DFT (r2SCAN) predicts that Ta3WMoAs4 (Cm) has a bulk elastic modulus of 149 GPa. r2SCAN+rVV10 predicts that triclinic Rb₃Se₅ (P1, no. 1) has a bulk elastic modulus of 12 GPa. DFT (r2SCAN) gives orthorhombic ReAl₆ (Cmcm, no. 63) a bulk elastic modulus of 122 GPa. DFT (r2SCAN) predicts that α-ThC2 (C2/c) has a bulk elastic modulus of 124 GPa. DFT (PBEsol) gives cubic Laves phase CaPt₂ a bulk elastic modulus of 152 GPa. DFT (r2SCAN) gives AgBi5Nb4O18 (Cm) a bulk elastic modulus of 67 GPa. r2SCAN+rVV10 predicts that tetragonal Cu₂HgAlS₄ (I-42m, no. 121) has a bulk elastic modulus of 82 GPa. DFT (r2SCAN) predicts that Cs2LiAsO4 (Cmc21) has a bulk elastic modulus of 34 GPa. DFT (r2SCAN) gives cubic TiIrBe₄ (F-43m, no. 216) a bulk elastic modulus of 192 GPa. DFT (r2SCAN) predicts that tetragonal Ir₃Ge (I4/mcm, no. 140) has a bulk elastic modulus of 303 GPa. DFT (r2SCAN) predicts that zavaritskite (bismuthyl fluoride) (P4/nmm, no. 129) has a bulk elastic modulus of 101 GPa. DFT (r2SCAN) predicts that Nb₂CS MAX phase has a bulk elastic modulus of 197 GPa.